Calculated properties

Compound; Space group; Functional; Magnetic moment [μB per atom]
Sr3CoIrO6; C2/c; DFT-r2SCAN; 0.4